Calculated properties

[r2SCAN] MgScAlO4 (R3m), (10-17) surface: specific surface energy = 1.79 J m⁻²
[r2SCAN+rVV10] hexagonal BaCuAs (P6₃/mmc, #194), (101̄2) facet: specific surface energy = 0.80 J m⁻²
[r2SCAN] BaAuSn (Imm2), (121) surface: specific surface energy = 0.56 J m⁻²
[PBE] tetragonal CsIrSn₄ (I4/mcm, #140), (001) facet, differently terminated: specific surface energy = 0.30 J m⁻²
[r2SCAN] LaRh3Si2 (Imma), (101) surface: specific surface energy = 1.68 J m⁻²
[r2SCAN] orthorhombic PON (I2₁2₁2₁, #24), (100) facet: specific surface energy = 1.26 J m⁻²
[r2SCAN] monoclinic RhIrO₃ (P2₁/c, #14), (101̄) facet: specific surface energy = 1.78 J m⁻²
[PBE] tetragonal Sc₂ZrAl (I4/mmm, #139), (001) facet: specific surface energy = 1.34 J m⁻²
[r2SCAN+rVV10] cubic Li₂PtBi (F4̄3m, #216), (210) facet: specific surface energy = 0.86 J m⁻²
[r2SCAN] trigonal LaCuBeAs₂ (P3m1, #156), (011̄1) facet: specific surface energy = 0.45 J m⁻²
[r2SCAN+rVV10] orthorhombic CsNO₂ (Imm2, #44), (001) facet (remark: may be polar): specific surface energy = 0.21 J m⁻²
[r2SCAN] Ca4LaO5 (I4/mmm), (001) surface: specific surface energy = 0.60 J m⁻²
[r2SCAN+rVV10] CsPdTe (P21/c), (101) surface: specific surface energy = 0.36 J m⁻²
[PBE] BaRh (Pm-3m), (110) surface (remark: perhaps lowered by a distortion): specific surface energy = 0.11 J m⁻²
[r2SCAN] tetragonal Pt₅Si₂ (I4/mmm, #139), (001) facet: specific surface energy = 1.54 J m⁻²
[r2SCAN] monoclinic Ta₃Ru₂CuSn₃ (Cc, #9), (110) facet (remark: may be polar): specific surface energy = 1.91 J m⁻²